Computed values

[r²SCAN+rVV10 with independent particles and HSE06's gap, where absorption reaches 1 per μm] CsBr4Cl (P2_1/m, #11) (remark: by direct transitions alone, 0.43 eV above the indirect gap): E(α = 1 μm⁻¹) = 3.37 eV